First-principles data

AuPd2RhSc4 (10-10) (R-3m, rhombohedral) (film 5.3 angstroms in thickness) was studied in HSE06 (remark: doubtful: it includes the strain energy of another functional's geometry), where its E_surf equals 1.4 J m⁻². CuFePd2 (110) (P4/mmm, tetragonal) (film 3.8 angstroms in thickness) was studied in EAM (force field), where its E_surf equals 1.7 J m⁻². AuSn2 (001) (C2/c, monoclinic) (film 8.6 angstroms in thickness) was studied in HSE06 (remark: doubtful: it includes the strain energy of another functional's geometry), where its E_surf equals 0.6 J m⁻². Within HSE06, GaNiV (11-20) (P63/mmc, hexagonal) (film 6.2 angstroms in thickness) (remark: doubtful: it includes the strain energy of another functional's geometry) is found to have an E_surf of 2.0 J m⁻². Within EAM (force field), Ag3Pd4 (001) (I4/mmm, tetragonal) (film 14.0 angstroms in thickness) is found to have an E_surf of 0.9 J m⁻². Within PET-OMat-S (machine-learned potential), Co3Fe4Pd (110) (I41/amd, tetragonal) (film 6.1 angstroms in thickness) is found to have an E_surf of 2.0 J m⁻². Ag2Se4Tl2U (010) (C2/m, monoclinic) (film 6.3 angstroms in thickness) was studied in PBEsol, where its E_surf equals 0.5 J m⁻². The (100) surface of RbAgGaF6 (C2) (11.5 Å film) was studied in r2SCAN (remark: doubtful: it includes the strain energy of another functional's geometry), where its E_surf equals 0.3 J m⁻².